| formula | symmetry | theory | remark | mean Lu-site bond distance (CN = 6) [Å] |
|---|---|---|---|---|
| LuGa₂AlO₆ | R3 | PBEsol | doubtful | 2.190 |